{"compound": "IrRh2Co4 (100) surface", "space_group": "#12", "system": "12.7 Å film", "method": "r2SCAN", "density of states within about 0.2 eV of the Fermi level [states/eV per atom]": 0.960, "spin polarisation near the Fermi level [%]": -54.30, "largest spin moment on one atom [μB]": 2.087}
{"compound": "CaYO2Cl", "space_group": "C2/m", "system": "(010) surface, 5.9 Å film", "method": "LDA", "remark": "doubtful: it includes the strain energy of another functional's geometry", "surface energy [J/m²]": 0.97}
{"compound": "Y2Cu4AlGa3", "space_group": "#38", "method": "PBEsol", "formation energy [eV per atom]": -0.44}
{"compound": "In3GaPAs3", "space_group": "#156", "method": "MS0", "computed gap between filled and empty levels [eV]": 0.088}
{"compound": "Zr2RuGe2", "space_group": "P4/mbm", "system": "(100) surface, 16.1 Å film", "method": "r2SCAN+D3(BJ)", "surface energy [J/m²]": 2.35}
{"compound": "α-V2O5 (100) surface", "space_group": "#59", "system": "3.5 Å film", "method": "r2SCAN", "electron affinity [eV]": 5.21, "measured": "V2O5 (Pmmn): electron affinity 6.46 eV"}
{"compound": "Ca2NBr", "space_group": "#166", "system": "neutral vacancy on the Ca sublattice, 28-atom cell", "method": "PBE0@PBE", "computed widest gap near the Fermi level [eV]": 2.386, "computed gap between filled and empty levels [eV]": 1.602, "net spin moment of the cell [μB]": 2, "largest spin moment on one atom [μB]": 0.190}
{"compound": "HfTiGe (001) surface", "space_group": "#139", "system": "7.4 Å film", "method": "WC", "density of states within about 0.2 eV of the Fermi level [states/eV per atom]": 1.102}